formula & space group & functional & ρ_calc [g/cc] & ΔE vs. competing phases [meV per atom] & crystal binding energy relative to isolated atoms [eV/atom] & density of states at the Fermi energy [per eV per atom] \\
\hline
magnesium hafnium tantalum carbide (MgHf2Ta2C2) & No. 194 & r2SCAN & 11.44 & 122 & 7.04 & 0.36 \\